## phosphorene on WS2
r2SCAN+rVV10 with HSE06 band edges results
remark: this method failed a lab check: barrier for holes
ΔEv (bottom layer relative to the top layer): -0.473 eV

## 2D heterostructure MoTe2/PbBi2Te4
r2SCAN+rVV10 with HSE06 band edges results
remark: unreliable, as it has next to no gap; this method failed a lab check: barrier for holes
ΔEv (bottom layer relative to the top layer): -0.414 eV

## 2D heterostructure Mo0.25W0.75Te2/PtSTe
r2SCAN+rVV10 with HSE06 band edges results
remark: this method failed a lab check: barrier for holes
ΔEv (bottom layer relative to the top layer): -0.0852 eV

## 2D heterostructure MoSSe/WTe2
r2SCAN+rVV10 with HSE06 band edges results
remark: this method failed a lab check: barrier for holes
ΔEv (bottom layer relative to the top layer): 0.852 eV

## HfS2 on ZrS2
r2SCAN+rVV10 with HSE06 band edges results
remark: this method failed a lab check: barrier for holes
ΔEv (bottom layer relative to the top layer): -0.109 eV

## 2D heterostructure Mo0.5W0.5Te2/GaTe
r2SCAN+rVV10 with HSE06 band edges results
remark: this method failed a lab check: barrier for holes
ΔEv (bottom layer relative to the top layer): -0.733 eV

## 2D heterostructure PtSeTe/PtTeS
r2SCAN+rVV10 with HSE06 band edges results
remark: unreliable, as it has next to no gap; this method failed a lab check: barrier for holes
ΔEv (bottom layer relative to the top layer): -1.19 eV

## CdBr2 on MoSTe
r2SCAN+rVV10 with HSE06 band edges results
remark: this method failed a lab check: barrier for holes
ΔEv (bottom layer relative to the top layer): 3.18 eV

## 2D heterostructure InSe/PtO2
r2SCAN+rVV10 with HSE06 band edges results
remark: this method failed a lab check: barrier for holes
ΔEv (bottom layer relative to the top layer): -1.68 eV

## MoSeS on InSe
r2SCAN+rVV10 with HSE06 band edges results
remark: this method failed a lab check: barrier for holes
ΔEv (bottom layer relative to the top layer): -0.169 eV

## 2D heterostructure HfNBr/HfNI
r2SCAN+rVV10 with HSE06 band edges results
remark: this method failed a lab check: barrier for holes
ΔEv (bottom layer relative to the top layer): 1.79 eV

## 2D heterostructure MoTeS/Mo0.25W0.75S2
r2SCAN+rVV10 with HSE06 band edges results
remark: this method failed a lab check: barrier for holes
ΔEv (bottom layer relative to the top layer): 0.237 eV

## 2D heterostructure SnS/MoS2
r2SCAN+rVV10 with HSE06 band edges results
remark: this method failed a lab check: barrier for holes
ΔEv (bottom layer relative to the top layer): -0.988 eV

## 2D heterostructure CdCl2/BiITe
r2SCAN+rVV10 with HSE06 band edges results
remark: this method failed a lab check: barrier for holes
ΔEv (bottom layer relative to the top layer): 3.15 eV

## 2D heterostructure In2Se3-tet/ZrS3
r2SCAN+rVV10 with HSE06 band edges results
remark: this method failed a lab check: barrier for holes
ΔEv (bottom layer relative to the top layer): -1.12 eV

## 2D heterostructure Ca(OH)2/GaS
r2SCAN+rVV10 with HSE06 band edges results
remark: this method failed a lab check: barrier for holes
ΔEv (bottom layer relative to the top layer): -0.693 eV

## 2D heterostructure GeS/WSe2
r2SCAN+rVV10 with HSE06 band edges results
remark: this method failed a lab check: barrier for holes
ΔEv (bottom layer relative to the top layer): 0.238 eV

## 2D heterostructure InSe/SnS2
r2SCAN+rVV10 with HSE06 band edges results
remark: this method failed a lab check: barrier for holes
ΔEv (bottom layer relative to the top layer): -0.906 eV

## 2D heterostructure InOCl/phosphorene
r2SCAN+rVV10 with HSE06 band edges results
remark: this method failed a lab check: barrier for holes
ΔEv (bottom layer relative to the top layer): 3.31 eV

## 2D heterostructure PtS2/Mo0.25W0.75Se2
r2SCAN+rVV10 with HSE06 band edges results
remark: this method failed a lab check: barrier for holes
ΔEv (bottom layer relative to the top layer): 1.48 eV

## ZrNBr on GeS
r2SCAN+rVV10 with HSE06 band edges results
remark: this method failed a lab check: barrier for holes
ΔEv (bottom layer relative to the top layer): 1.54 eV

## 2D heterostructure PtSSe/Mo0.25W0.75S2
r2SCAN+rVV10 with HSE06 band edges results
remark: this method failed a lab check: barrier for holes
ΔEv (bottom layer relative to the top layer): 0.0805 eV

## 2D heterostructure MoSSe/GeH
r2SCAN+rVV10 with HSE06 band edges results
remark: this method failed a lab check: barrier for holes
ΔEv (bottom layer relative to the top layer): 0.474 eV

## 2D heterostructure PdS2/In2Se3-up
r2SCAN+rVV10 with HSE06 band edges results
remark: this method failed a lab check: barrier for holes
ΔEv (bottom layer relative to the top layer): -0.620 eV

## Mo0.75W0.25S2 on PtS2
r2SCAN+rVV10 with HSE06 band edges results
remark: this method failed a lab check: barrier for holes
ΔEv (bottom layer relative to the top layer): -0.742 eV

## 2D heterostructure MgAl2S4/HfS2
r2SCAN+rVV10 with HSE06 band edges results
remark: this method failed a lab check: barrier for holes
ΔEv (bottom layer relative to the top layer): -0.941 eV

## 2D heterostructure MoSi2N4/SnSe2
r2SCAN+rVV10 with HSE06 band edges results
remark: this method failed a lab check: barrier for holes
ΔEv (bottom layer relative to the top layer): -0.504 eV

## MgI2 on GaGeTe
r2SCAN+rVV10 with HSE06 band edges results
remark: this method failed a lab check: barrier for holes
ΔEv (bottom layer relative to the top layer): 1.48 eV

## In2Se3-oct on GaSe
r2SCAN+rVV10 with HSE06 band edges results
remark: this method failed a lab check: barrier for holes
ΔEv (bottom layer relative to the top layer): 0.440 eV

## 2D heterostructure SnS/TiNBr
r2SCAN+rVV10 with HSE06 band edges results
remark: unreliable, as it has next to no gap; this method failed a lab check: barrier for holes
ΔEv (bottom layer relative to the top layer): -1.07 eV

## 2D heterostructure Mo0.5W0.5S2/ZrS2
r2SCAN+rVV10 with HSE06 band edges results
remark: this method failed a lab check: barrier for holes
ΔEv (bottom layer relative to the top layer): -0.890 eV

## 2D heterostructure PdSe2/PtSSe
r2SCAN+rVV10 with HSE06 band edges results
remark: this method failed a lab check: barrier for holes
ΔEv (bottom layer relative to the top layer): -0.0343 eV